Calculations on ZrTaIr2Si2 (space group Pmn21, orthorhombic) with GGA-PBEsol yield a cell parameter a of 3.854 Å, a lattice parameter b of 6.439 Å and a c-axis lattice parameter of 7.324 Å. Calculations on Pb3Zr2TiO9 (space group Pm) with GGA-PBEsol yield a cell parameter a of 4.212 Å, a lattice parameter b of 4.055 Å, a c-axis lattice parameter of 12.18 Å and a conventional unit-cell parameter β of 91.12 °. With GGA-PBEsol, we obtain for the point defect Si_In in MgIn2S4 (space group I41/amd, tetragonal) (substituted fraction x = 1/8) a cell parameter a of 7.569 Å, a c-axis lattice parameter of 10.61 Å, an average distance from the dopant site to its 6 nearest neighbors of 2.402 Å and a per-atom volume change ΔV/V0 of -2.370 %. Calculations on O substituting for N (site 2 of 5) in Zr8C3N5 (space group Cm) (10% O) with GGA-PBEsol yield a cell parameter a of 10.80 Å, a lattice parameter b of 3.252 Å, a c-axis lattice parameter of 11.26 Å, an average distance from the dopant site to its 6 nearest neighbors of 2.364 Å and a per-atom volume change ΔV/V0 of 0.091 %.